First-principles data

[DFT-PBE] β-AgMgSb (P4/nmm), neutral Mg-on-Ag antisite, 24-atom cell: mean outward shift of the defect site's first shell of neighbours = 0.024 Å, largest shift of a host atom = 0.213 Å
[DFT-PBE] Sn3Si3Ge10 (Imm2), neutral Ge antisite on the Sn site (next to 2 Ge and 2 Si), 32-atom cell: mean outward shift of the defect site's first shell of neighbours = -0.113 Å, largest shift of a host atom = 0.118 Å
[rev-vdW-DF2] NbMoTe4 (P-6m2), neutral Te-site vacancy (next to 3 Nb), 24-atom cell: mean outward shift of the defect site's first shell of neighbours = 0.254 Å, largest shift of a host atom = 0.428 Å
[DFT-PBE] MoGeSi (I4mm), neutral Ge-site vacancy, 27-atom cell: mean outward shift of the defect site's first shell of neighbours = -0.017 Å, largest shift of a host atom = 0.193 Å
[DFT-PBE] HgCdTe2 (R3m), neutral Te antisite on the Cd site, 28-atom cell: mean outward shift of the defect site's first shell of neighbours = 0.166 Å, largest shift of a host atom = 0.289 Å
[DFT-PBEsol] zinc diselenite (ZnSe2O5) (Pbcn), neutral Se-site vacancy, 32-atom cell: mean outward shift of the defect site's first shell of neighbours = 0.344 Å, largest shift of a host atom = 1.255 Å
[PBE+D3(BJ)] antimony sulfide bromide (SbSBr) (Pnma), neutral S antisite on the Br site, 24-atom cell: mean outward shift of the defect site's first shell of neighbours = -0.176 Å, largest shift of a host atom = 0.178 Å
[DFT-PBE] Mg2ZnO3 (C2/m), neutral O vacancy (site 1 of 2), 36-atom cell: mean outward shift of the defect site's first shell of neighbours = -0.047 Å, largest shift of a host atom = 0.423 Å
[DFT-PBEsol] CuAl (P4/mmm), neutral Cu-site vacancy, 32-atom cell: mean outward shift of the defect site's first shell of neighbours = -0.020 Å, largest shift of a host atom = 0.196 Å
[DFT-PBE] TiLa2ZnO6 (R-3), neutral La-site vacancy, 30-atom cell: mean outward shift of the defect site's first shell of neighbours = 0.257 Å, largest shift of a host atom = 0.258 Å
[DFT-PBEsol] diaboleite (H4Pb2CuO4Cl2), neutral Cl-site vacancy (4-fold site), 26-atom cell: mean outward shift of the defect site's first shell of neighbours = -0.037 Å, largest shift of a host atom = 0.111 Å
[DFT-PBE] Pt2Pd2GeSi3 (Pm), neutral Pd-site vacancy (next to 2 Ge, 4 Pt and 4 Si), 32-atom cell: mean outward shift of the defect site's first shell of neighbours = -0.103 Å, largest shift of a host atom = 0.267 Å
[DFT-PBEsol] t-hafnium dioxide, neutral Hf-site vacancy, 24-atom cell: mean outward shift of the defect site's first shell of neighbours = 0.063 Å, largest shift of a host atom = 0.272 Å
[DFT (LDA)] In2SiS (R3m), neutral In-on-Si antisite, 28-atom cell: mean outward shift of the defect site's first shell of neighbours = 0.147 Å, largest shift of a host atom = 0.198 Å
[DFT-PBE] ZnSiSb2 (R3m), neutral Si-on-Sb antisite (next to 1 Si and 3 Zn), 28-atom cell: mean outward shift of the defect site's first shell of neighbours = -0.214 Å, largest shift of a host atom = 0.231 Å
[rVV10] CdPbSSe (R3m), neutral Se antisite on the Pb site, 28-atom cell: mean outward shift of the defect site's first shell of neighbours = 0.164 Å, largest shift of a host atom = 0.349 Å